Simulation summary

When strontia (space group #194) is calculated with HSE06's gap, shifted by Allen-Heine-Cardona theory (PBEsol) and a learned potential's expansion (of a structure that only it relaxed), the computed band gap at 300 K is 4.41 eV. In experiments on SrO (Fm-3m), the band gap is 5.8 eV.